Computed values

An O atom (neighbours In at 2.19 Å (which has 4 O), In at 2.20 Å (5 O), In at 2.22 Å (5 O), In at 2.30 Å (6 O); 2.65 Å from the defect) at an O vacancy holding one H (charge +1; as H on metal; the missing O was bonded to 2 In and 1 Zn; nearest metals Zn at 1.8 Å, In at 2.1 Å, In at 2.1 Å, Ga at 3.3 Å and Zn at 3.5 Å) in InGaZnO4 (amorphous, quench rate = 3 K/ps) was studied in HSE06 on r2SCAN geometries (remark: such values missed their lab check; a learned potential made the glass), where its quadrupole coupling C_Q of ¹⁷O equals 3.42 MHz and its field-gradient asymmetry η equals 0.37.